With PBEsol+DMFT, we obtain for a Pt<sub>6</sub>Fe<sub>7</sub>(10-11) slab (space group R-3m) (4.1 Å thick film) a largest lasting moment of a d shell in the paramagnet of 2.831 μB and a largest instantaneous moment of a d shell of 2.976 μB.